{"compound": "15R-carborundum", "system": "Ir replacing Si (Ir(Si)) (site 2 of 5), 1 of 20 replaced", "method": "r²SCAN", "lattice parameter a [Å]": 3.096, "c-axis lattice parameter [Å]": 37.94, "doped-site bond distance d_avg, averaged over the 4 nearest neighbours [Å]": 2.004, "atomic volume change ΔΩ/Ω_0 [%]": 1.570}